Computed values

[MACE-MPA-0 (machine-learned potential)] monoclinic Ni5Fe3Mn2 [P2/m, #10], +3% biaxial strain in the (001) plane: strain energy E_s = 14.41 meV atom⁻¹, mean in-plane stress σ_∥ (positive = tensile) = 5.916 GPa